formula & space group & experiment & method & rigidity modulus [GPa] & elastic modulus (E) [GPa] & Poisson's coefficient ν & ρ$_{calc}$ [g/cm^3] & hydrostatic bulk modulus [GPa] & universal anisotropy index A^U \\
\hline
Sr$_3$Ag$_2$ & R$\bar{3}$ & - & r2SCAN & 10.0 & 26.2 & 0.31 & 4.44 & 22.1 & 0.31 \\
body-centered orthorhombic beryllium dihydride & - & BeH2 (amorphous): density 0.65 g/cm³ (298 K) & r2SCAN & 26.4 & 59.7 & 0.13 & 0.78 & 25.8 & 0.75 \\
CrPd$_6$Sn & P4/mmm & - & r2SCAN & 51.1 & 139 & 0.36 & 10.9 & 166 & 1.5 \\
Ca$_4$Cu$_3$In & Pmm2 & - & r2SCAN & 16.6 & 43.3 & 0.31 & 3.79 & 37.0 & 0.80 \\
Sr$_3$Pt$_7$B$_2$ & R$\bar{3}$m & - & r2SCAN & 63.2 & 165 & 0.30 & 13.1 & 139 & 0.34 \\
YAuSi & P63/mmc & - & r2SCAN & 52.3 & 135 & 0.29 & 8.40 & 100 & 0.49 \\
dicobalt trioxide (Co$_2$O$_3$) & Pbca & Co2O3 (hexagonal): density 5.18 g/cm³ & r2SCAN+U & 178 & 440 & 0.24 & 6.60 & 279 & 0.14 \\
HgS$_2$O$_7$ & P2$_1$/c & - & r2SCAN & 9.2 & 24.1 & 0.31 & 4.44 & 21.2 & 1.0 \\
SbO(PO$_4$) & P2$_1$2$_1$2$_1$ & - & r2SCAN & 59.5 & 144 & 0.21 & 4.15 & 76.4 & 1.8 \\
LaRhAsN & P4/nmm & - & r2SCAN & 69.9 & 181 & 0.29 & 8.04 & 142 & 0.26 \\
Sr$_2$Zn$_3$(PO$_4$)$_2$(TeO$_3$)$_2$ & P2$_1$/c & - & r2SCAN & 35.0 & 90.1 & 0.29 & 4.83 & 67.8 & 0.39 \\
LaHfP$_2$ & R$\bar{3}$m & - & r2SCAN & 66.8 & 166 & 0.24 & 7.14 & 108 & 0.97 \\
Pd$_5$In$_3$ & Pbam & - & r2SCAN & 35.4 & 98.1 & 0.39 & 10.9 & 144 & 0.82 \\
MgZr4Rh & P4/mmm & - & r2SCAN & 35.4 & 93.7 & 0.32 & 6.40 & 80.7 & 2.9 \\
strontium tellurate (SrTeO$_4$) & I4$_1$/a & - & r2SCAN & 36.5 & 94.0 & 0.29 & 5.20 & 73.1 & 0.54 \\
Tm$_4$O$_4$(BO$_3$)Cl & P2$_1$/c & - & r2SCAN & 53.4 & 140 & 0.31 & 8.00 & 114 & 1.7 \\
Ca2ZnAl3 & Cm & - & r2SCAN & 38.7 & 93.7 & 0.21 & 2.85 & 53.9 & 0.28 \\
ordered Ba$_{0.75}$Sr$_{0.25}$O & Pm$\bar{3}$m & - & r2SCAN & 41.0 & 105 & 0.28 & 5.74 & 79.1 & 0.04 \\
Y$_3$Sc$_2$Al$_3$ & Immm & - & r2SCAN & 40.1 & 99.4 & 0.24 & 3.81 & 63.7 & 2.4 \\
Nb$_3$Zn$_2$N & P4$_1$32 & - & r2SCAN & 121 & 304 & 0.25 & 8.28 & 204 & 0.02 \\
NaAg$_2$ & Fd$\bar{3}$m & - & r2SCAN & 22.4 & 59.1 & 0.32 & 6.39 & 54.4 & 0.29 \\
Hf2V3Ga & R-3m & - & r2SCAN & 54.3 & 141 & 0.30 & 9.56 & 113 & 0.75 \\
AgZn$_4$In & F$\bar{4}$3m & - & r2SCAN & 14.7 & 41.6 & 0.41 & 8.16 & 77.9 & 0.01 \\
Ag₂HgSnSeS₃ & No. 8 & - & r2SCAN+rVV10 & 12.3 & 34.2 & 0.39 & 5.90 & 50.1 & 1.3 \\